| Crystal | Case | Functional | Remark | Result |
|---|---|---|---|---|
| clean monoclinic ZrO2(-111) surface | C atom (in C3H9OSi; bonded to 3 H and Si; one of 3 alike) of reacted SiMe3(OH) (split into C3H9OSi (on Zr) and H (on O)), areal coverage of 0.75 per square nanometer | r²SCAN on r²SCAN+rVV10 geometries | other products may be lower | ground-state Bader charge of C -0.65 e; Bader charge on C in the core-hole state, including the charge of the hole -1.38 e; ΔN_Bader of the adsorbate (core-hole state minus ground state, overestimates charge transfer) 0.11; CLS_max − CLS_min for C 1s over like atoms (initial state) 0.32 eV |
| bare TiN(100) surface | C atom (bonded to 3 H and N; one of 8 alike) of intact adsorbed Sn(NMe2)4, areal coverage of 0.86 per square nanometer | r²SCAN on r²SCAN+rVV10 geometries | at best metastable, as a reacted form is lower | ground-state Bader charge of C 0.34 e; CLS_max − CLS_min for C 1s over like atoms (initial state) 0.47 eV |
| amorphous Al2O3 with 7.2 OH per nm² | C atom (in a molecule with no bond to the surface; bonded to 2 C and F; one of 2 alike) of intact adsorbed hexafluorobutadiene, coverage 0.90 per nm² | r²SCAN on r²SCAN+rVV10 geometries | one small patch, and a learned potential made the glass; the surface is metastable, as it has a lower form | ground-state Bader charge of C 0.90 e; Bader charge on C in the core-hole state, including the charge of the hole -0.53 e; ΔN_Bader of the adsorbate (core-hole state minus ground state, overestimates charge transfer) 0.09; CLS_max − CLS_min for C 1s over like atoms (initial state) 0.24 eV |
| hydroxylated monoclinic HfO2(-111), with 2.3 terminal OH, 2.3 bridging OH and 2.3 H2O per nm² | C atom (in C2H5Zn; bonded to 2 H, C and Zn) of the adsorbed product of the step O-H* + ZnEt2 → O-ZnEt* + C2H6, coverage 0.76 per nm² | r²SCAN on r²SCAN+rVV10 geometries | the product may have lower forms | ground-state Bader charge of C -0.29 e; Bader charge on C in the core-hole state, including the charge of the hole -1.12 e; ΔN_Bader of the adsorbate (core-hole state minus ground state, overestimates charge transfer) 0.19 |
| one carbon atom introduced into the amorphous W4N structure | one cell, lowest-energy site, W neighbor distances 2.05, 2.06, 2.15, 2.17, 2.31, 2.36 Å | DFT (r2SCAN) | a most stable site has a host atom moved to another place, and a lower one may have been missed; a learned potential made the glass | partial charge on carbon from Bader analysis -1.53 e; rough estimate of the partial volume of carbon 4.2 Å3; largest displacement magnitude among host atoms (on N) 4.05 Å |
| OH-terminated α-cristobalite SiO2(101) bearing 4.9 single Si–OH groups per square nanometer | C atom (in C3H8O2V; bonded to H, O and 2 C) of the adsorbed product of the step O-VO(OiPr)2* → O-VHO(OiPr)* + Me2C=O (earlier: VO(OiPr)3 binds at O-H and loses OiPr as iPrOH), areal coverage of 0.61 per square nanometer | r²SCAN on r²SCAN+rVV10 geometries | the product may have lower forms | ground-state Bader charge of C 0.43 e; Bader charge on C in the core-hole state, including the charge of the hole -0.56 e; ΔN_Bader of the adsorbate (core-hole state minus ground state, overestimates charge transfer) 0.13 |
| 4H-SiC | Pt_i, 4H host, defect charge +2 | DFT (r2SCAN) | - | q_Bader(C) averaged over 2 atoms 3.0 Å from the defect center -2.70 e; q_Bader(C) averaged over 2 atoms 3.1 Å from the defect center -2.73 e; Si Bader charge (one atom, 3.2 Å from the defect center) 2.73 e; C Bader charge (one atom, 3.3 Å from the defect center) -2.71 e |
| bare Pd(111) | C atom (in C5H5Mg; bonded to H, 2 C and Mg; one of 5 alike) of reacted MgCp2 (split into C5H5Mg (on Pd) and C5H5 (on Pd)), coverage 0.95 per nm² | r²SCAN on r²SCAN+rVV10 geometries | other products may be lower; a charge-transfer final state, so the main line may lie higher | Bader charge on C in the core-hole state, including the charge of the hole -1.28 e; ΔN_Bader of the adsorbate (core-hole state minus ground state, overestimates charge transfer) 0.51 |